Simulation summary

| formula | space group | functional | lowest zone-center optical phonon frequency (negative if imaginary) [cm⁻¹] |
|---|---|---|---|
| SrRu2O6 | P63/mcm | GGA-PBEsol | 56.34 |
| Ni4PdPtFe2 | P4/mmm | SevenNet-0 (machine-learned potential) | 79.33 |